First-principles data

* LaCaBi (space group I4/mmm): GGA-PBEsol formation energy from the elements -0.8 eV per atom
* In2PBr (space group R3m): PET-OMAD-S+D3(BJ) (machine-learned potential) formation energy from the elements -0.2 eV per atom
* TaNbW2Se8 (space group Cmmm): GGA-PBE (remark: doubtful: it includes the strain energy of another functional's geometry) formation energy from the elements -0.3 eV per atom
* SnGe (space group P6_3mc): GGA-PBEsol formation energy from the elements 0.1 eV per atom
* HfTa3Si4 (space group Pmm2): GGA-PBE formation energy from the elements -0.3 eV per atom
* RuCo2Ag (space group P3m1): GGA-PBE formation energy from the elements 0.3 eV per atom
* KMnTiO4 (space group Pmc2_1): PBE+U formation energy from the elements -2.6 eV per atom
* Pb2ZrTiO6 (PZT 50/50) (space group P4/mmm): WC formation energy from the elements -2.5 eV per atom